Computed values

formula  system  theory  remark  result
clean copper (111) surface  reaction C8H18O3P* + H2 → OctPO3H2 + H* at a full inhibitor layer of octylphosphonic acid (bound by OctPO3H2 → PC8H18O3* + ½ H2; 5.4 per nm²), 1.48 nm² cell  rev-vdW-DF2//r²SCAN+rVV10  r2SCAN+rVV10 missed its lab check on layers' densities and losses; a higher saddle may lie on the way  saddle-point energy relative to the isolated reactants 0.96 eV; largest local barrier along the path, from an on-path minimum 0.57 eV
amorphous Al2O3 with 7.2 OH per nm²  reaction O-H* + MoCl5 → O-MoCl4* + HCl at a full inhibitor layer of 1,2-ethanedithiol (bound by ethanedithiol + OH* → C2H5S2* + H2O; 2.7 per nm²), 1.11 nm² cell  optB88-vdW//r²SCAN+rVV10  not checked against measurements; an unconfirmed saddle; one patch of a glass that a learned potential made; the slab has a lower form  saddle-point energy relative to the isolated reactants 0.28 eV; ΔE‡ (from the adsorbed state) 1.74 eV; ETS(inhibited) − ETS(uninhibited), each at its best site 1.51 eV
clean tungsten (110) surface  reaction [C3H4F3S]* + HfCl4 → Cl* + [C3H4F3S]HfCl3 at a full inhibitor layer of CF3C2H4SH (bound by CF3C2H4SH → C3H4SF3* + ½ H2; 6.1 per nm²), less one molecule per cell,, 1.48 nm² cell  rev-vdW-DF2//r²SCAN+rVV10  not checked against measurements; from a constrained structure, not a true saddle; the reference layer relaxed to a lower form; the top may be a constrained point on the way into the layer  saddle-point energy relative to the isolated reactants 1.67 eV
amorphous HfO2 with 6.7 OH per nm²  reaction O-H* + HfCl4 → O-HfCl3* + HCl at a full inhibitor layer of pinacolborane (bound by HBpin + H* → BC6H12O2* + H2; 3.3 per nm²), less one molecule per cell,, 1.19 nm² cell  ωB97M-V//r²SCAN+rVV10  not checked against measurements; one patch of a glass that a learned potential made; the top may be a constrained point on the way into the layer  saddle-point energy relative to the isolated reactants -0.78 eV; ETS(inhibited) − ETS(uninhibited), each at its best site 0.82 eV
clean (100)-oriented TiN surface  reaction [C6H5O]* + MoCl5 → Cl* + [C6H5O]MoCl4 at a full inhibitor layer of phenol (bound by phenol → C6H5O* + ½ H2; 5.6 per nm²), less one molecule per cell,, 1.78 nm² cell  optB88-vdW//r²SCAN+rVV10  not checked against measurements; from a constrained structure, not a true saddle; the top may be a constrained point on the way into the layer  saddle-point energy relative to the isolated reactants 0.20 eV
amorphous SiO2 with 4.1 OH per nm²  reaction AlHMe2 → AlC2H6* + H* (AlHMe2 = hydridodimethylaluminium) at a full inhibitor layer of (dimethylamino)trimethylsilane (bound by SiMe3(NMe2) + H* → SiC3H9* + C2H7N; 2.8 per nm²), less one molecule per cell,, 1.45 nm² cell  optB88-vdW//r²SCAN+rVV10  not checked against measurements; one patch of a glass that a learned potential made; the slab has a lower form  saddle-point energy relative to the isolated reactants -0.37 eV; ΔE‡ (from the adsorbed state) 0.64 eV; ETS(inhibited) − ETS(uninhibited), each at its best site -0.18 eV; reaction energy before product desorption, relative to the separated reactants -1.44 eV
clean ruthenium (0001) surface  reaction HfCp(NMe2)3 → Hf(C5H5)(NMe2)2* + NMe2* (HfCp(NMe2)3 = (cyclopentadienyl)tris(dimethylamido)hafnium) at a full inhibitor layer of octylphosphonic acid (bound by OctPO3H2 → PC8H18O3* + ½ H2; 5.7 per nm²), less one molecule per cell,, 1.57 nm² cell  optB88-vdW//r²SCAN+rVV10  not checked against measurements; a surface atom is drawn up, over an unknown barrier; from a constrained structure, not a true saddle; the reference layer relaxed to a lower form  saddle-point energy relative to the isolated reactants 6.90 eV; ΔE‡ (from the adsorbed state) 7.91 eV; ETS(inhibited) − ETS(uninhibited), each at its best site 8.61 eV
clean molybdenum (110) surface  reaction Si(OH)(OtBu)3 → Si(OH)(OtBu)2* + OtBu* (Si(OH)(OtBu)3 = tris(tert-butoxy)(hydroxy)silane) at a full inhibitor layer of (dimethylamino)trimethylsilane (bound by SiMe3(NMe2) → SiC5H14N* + ½ H2; 2.0 per nm²), 1.54 nm² cell  rev-vdW-DF2//r²SCAN+rVV10  not checked against measurements; a higher saddle may lie on the way; from a constrained structure, not a true saddle; the inhibitors move aside, over an unknown barrier  saddle-point energy relative to the isolated reactants 3.05 eV; ΔE‡ (from the adsorbed state) 3.70 eV; ETS(inhibited) − ETS(uninhibited), each at its best site 4.45 eV